First-principles data

tetragonal LuPd₅Al₄ (P4/mmm, tetragonal) was studied in DFT-LDA (remark: doubtful), where its average DOS within approximately ±0.2 eV of the Fermi level equals 0.387 states/eV per atom.
tetragonal Lu₂CuO₄ (I4/mmm, tetragonal) was studied in optB88-vdW (remark: doubtful: it includes the strain energy of another functional's geometry), where its formation enthalpy equals -2.93 eV atom⁻¹.